DFT results

tetragonal Ga4Rh5Fe(110) in P4/mmm (film 8.4 angstroms in thickness) was studied in HSEsol, where its D(E) averaged from about 0.2 eV below to about 0.2 eV above E_F equals 0.320 states/eV per atom, its degree of spin polarisation around E_F equals -5.27 % and its largest on-site spin moment equals 3.713 μB. orthorhombic SnPd7P2(110) in Fmmm (film 7.9 angstroms in thickness) was studied in BEEF-vdW, where its D(E) averaged from about 0.2 eV below to about 0.2 eV above E_F equals 0.423 states/eV per atom.